Calculations on an O atom (bonded to 1 In and 2 Ga; 3.35 Å from the defect) at an O vacancy holding two H (charge +2; as one H on metal and a hydroxyl; the missing O was bonded to 2 In and 1 Ga; nearest metals Ga at 1.9 Å, In at 2.3 Å, In at 2.3 Å, Ga at 3.6 Å and In at 3.7 Å) in amorphous In-Ga-O with In:Ga = 1:1 with r2SCAN meta-GGA (remark: such values missed their lab check; a learned potential made the glass) yield a ¹⁷O C_Q of 4.53 MHz and an asymmetry parameter of the nuclear quadrupole interaction of 0.40.

With r²SCAN+rVV10, we obtain for the P21/c monoclinic phase of ZrO₂ with Ba dopants at 6.25% of cation sites and charge-neutralizing O vacancies at 3.12% of sites (epitaxially strained to the (001) plane of the polar phase at +2% biaxial strain, in its own lowest-energy orientation, single Zr₃₀Ba₂O₆₂ SQS) a mass density ρ of 5.822 g cm⁻³ and an effective polar phonon frequency ω_eff of 337 cm⁻¹.

Calculations on the loss of one H atom from adsorbed CH₃NC(CH₃)O to the Ni(111) surface, leaving CH₃C(O)NCH₂* and H* with RPBE//rev-vdW-DF2 (remark: not checked against measurements) yield a reaction energy E_rxn, non-interacting separate adsorbates of 0.29 eV.

With RPBE//rev-vdW-DF2, we obtain for Mo(CH₃)* → Mo* + CH₃* on the Mo(110) surface an activation energy from the adsorbed reactant of 0.09 eV.

With HSE06 (partly with r²SCAN force constants) + T-matrix, we obtain for H on N's site in wurtzite InN [P63mc] (charge +2) (remark: not checked against measurements; the defect's scattering is probably a little low; a weak resonance can come from the cell's size; rough, as an atom is too loosely held to be harmonic) a resonant frequency of phonon–defect scattering of 1.5 THz.

Calculations on a two-atom system of uncharged As and Y in free space (lowest-energy spin-unrestricted solution found) with scalar-relativistic Hartree-Fock (remark: unlike r2SCAN's) yield a net number of unpaired spins at a separation of 0.35 Å of 2.

Calculations on dissociative ionization of gaseous GaCl₂(OH₂) to GaCl₂⁺ + H₂O + 2e⁻ by electron impact with CCSD(T)//ωB97X-D3(BJ) (remark: not checked against measurements) yield a thermochemical threshold at 0 K of 8.70 eV.

Calculations on the gas-phase oxidative addition Ru(chd)(CO)2 + HCl → RuH(chd)Cl(CO)2 (chd: 1,3-cyclohexadiene) with r²SCAN-D4//ωB97X-D3(BJ) (remark: the same calculation in ωB97M-V missed its lab check on transition metals' reaction enthalpies; the path may end in a higher isomer of the product) yield a ΔHr(T = 298 K) of -99.8 kJ/mol.

Calculations on the gas-phase reaction In(NMe2)3 + H2O → In(NMe2)2(OH) + HNMe2 with r²SCAN-D4//PBE0-D3(BJ) (remark: not checked against measurements; the saddle lies below the separated products; the reactants first form a complex; the barrier from the reactants' complex may be much higher) yield a one-step enthalpic barrier at 298 K, measured from the isolated reactants of -57.3 kJ/mol.

With GGA-PBEsol, we obtain for the jump of one matrix aluminum atom into an adjacent vacant aluminum site in AlHf [Cmcm, #63] (jump vector (1, 0.14, 0.5) in fractional coordinates, jump length 4.18 Å) (remark: not checked against measurements; another atom leaves its site on the way) a forward hop barrier of 4.77 eV.

With DD-r²SCAN, we obtain for a pair made of substitutional arsenic and substitutional arsenic in silicon (Si) (ground-state configuration in each charge state) an algebraically smallest eigenvalue of Pij, the elastic dipole tensor, in the 0 charge state (positive if the crystal expands) of 0.4 eV, a median of the three elastic dipole tensor eigenvalues for the defect with charge 0 (positive when the crystal tends to expand) of 0.4 eV and a maximum eigenvalue of the elastic dipole tensor Pij for q = 0 (positive = expansive) of 9.7 eV.

Calculations on one N2 molecule in borophosphosilicate glass with three B and two P to 14 Si (modelled as Si28B6P4O75) (at one cell's lowest site, centred 2.82 Å from the nearest atom of the undisturbed glass, closest contact N to O 2.91 Å, at rest) with r²SCAN+rVV10 (remark: the glass is a bond-switching model) yield a harmonic wavenumber ν̃ of the highest-frequency guest mode in a rigid glass matrix of 2500 cm⁻¹, a 2nd highest guest harmonic frequency in the frozen-host approximation of 150 cm⁻¹, a harmonic vibrational frequency of the guest's 3rd highest mode with the glass atoms frozen of 110 cm⁻¹, a harmonic wavenumber ν̃ of the 4th highest guest mode in a rigid glass matrix of 100 cm⁻¹, a harmonic wavenumber ν̃ of the 5th highest guest mode in a rigid glass matrix of 70 cm⁻¹ and a harmonic wavenumber ν̃ of the 6th highest guest mode in a rigid glass matrix of 60 cm⁻¹.